| Compound | Symmetry | System | Theory | Arsenic–nitrogen distance for the 4 closest nitrogen neighbors [Å] | Radial force constant kr between As and each of its 4 nearest N neighbours [eV/Å²] |
|---|---|---|---|---|---|
| cubic boron nitride | F-43m | As_B center, charge state +2 | r2SCAN meta-GGA | 1.74 | 26.9 |